Computed values

Q: What does r²SCAN give for MgMo2O7 (Pa-3)?
A: The calculated band gap E<sub>g</sub> is 4.05 eV.

Task: estimate the HSE result for KDySe<sub>2</sub> (R-3m, no. 166) (remark: 4f levels left out).
Answer: calculated band gap E<sub>g</sub> 2.76 eV

Q: What does HSE give for ordered ZnSn<sub>0.5</sub>Si<sub>0.5</sub>As<sub>2</sub> (I-4, no. 82)?
A: The calculated band gap E<sub>g</sub> is 1.44 eV.

Q: What does HSE give for Cs2MgI2Cl2 (I4/mmm)?
A: The calculated band gap E<sub>g</sub> is 4.46 eV.

Q: What does HSE give for ordered In<sub>0.8</sub>Al<sub>0.2</sub>As (R3m, no. 160)?
A: The calculated band gap E<sub>g</sub> is 0.75 eV.

Task: estimate the r²SCAN+rVV10 result for Ca<sub>2</sub>N (dicalcium nitride) (R-3m, no. 166).
Answer: calculated band gap E<sub>g</sub> 0.00 eV

Task: estimate the r²SCANh result for HfAl<sub>4</sub>C<sub>4</sub> (P-3m1, no. 164).
Answer: calculated band gap E<sub>g</sub> 0.52 eV

Q: What does r²SCAN+rVV10 give for Ag2HgGeTe4 (P-42m)?
A: The calculated band gap E<sub>g</sub> is 0.00 eV.

Task: estimate the DD-r²SCANH with spin-orbit coupling result for Li<sub>3</sub>CaYSiN<sub>4</sub> (C2/m, no. 12).
Answer: calculated band gap E<sub>g</sub> 3.29 eV

Q: What does HSE give for PbGe24Si11O72 (P2)?
A: The calculated band gap E<sub>g</sub> is 4.42 eV.

Task: estimate the r²SCAN result for ZnScGaO<sub>4</sub> (P2/m, no. 10) (no spin).
Answer: calculated band gap E<sub>g</sub> 3.04 eV

Q: What does HSE give for Pr<sub>2</sub>Ti<sub>2</sub>O<sub>7</sub> (praseodymium titanate) (Fd-3m, no. 227) (remark: 4f levels left out)?
A: The calculated band gap E<sub>g</sub> is 4.49 eV.

Q: What does HSE06 with spin-orbit coupling give for Lu<sub>2</sub>Cu<sub>3</sub>AlS<sub>6</sub> (P31m, no. 157)?
A: The calculated band gap E<sub>g</sub> is 2.22 eV.

Task: estimate the HSE result for MgZnGaS<sub>3</sub>Cl (Pm, no. 6).
Answer: calculated band gap E<sub>g</sub> 2.40 eV

Q: What does HSE give for MoFe<sub>3</sub>Al<sub>2</sub> (P-3m1, no. 164)?
A: The calculated band gap E<sub>g</sub> is 1.28 eV.

Task: estimate the r²SCAN result for CdBe<sub>4</sub>Te<sub>5</sub> (I-4m2, no. 119).
Answer: calculated band gap E<sub>g</sub> 2.18 eV

Q: What does r²SCAN give for CaTi<sub>2</sub>O<sub>5</sub> (Pnma, no. 62)?
A: The calculated band gap E<sub>g</sub> is 3.95 eV.

Task: estimate the HSE result for AgVP<sub>2</sub>Se<sub>6</sub> (P1, no. 1).
Answer: calculated band gap E<sub>g</sub> 1.53 eV

Q: What does HSE give for Mg<sub>2</sub>ScSbN<sub>4</sub> (P2/c, no. 13)?
A: The calculated band gap E<sub>g</sub> is 3.35 eV.

Task: estimate the HSE result for CsMgBi (P4/nmm, no. 129).
Answer: calculated band gap E<sub>g</sub> 1.13 eV

Q: What does r²SCAN+rVV10 give for Sr<sub>2</sub>PtO<sub>3</sub> (Imm2, no. 44)?
A: The calculated band gap E<sub>g</sub> is 1.05 eV.

Q: What does r²SCAN give for ordered RbMg<sub>0.5</sub>Zn<sub>0.5</sub>F<sub>3</sub> (P4/mmm, no. 123)?
A: The calculated band gap E<sub>g</sub> is 5.44 eV.

Task: estimate the r²SCAN result for CsAgZrS<sub>3</sub> (Cmcm, no. 63).
Answer: calculated band gap E<sub>g</sub> 1.10 eV

Task: estimate the HSE result for Sc<sub>2</sub>O<sub>2</sub>Se (P-3m1, no. 164).
Answer: calculated band gap E<sub>g</sub> 2.10 eV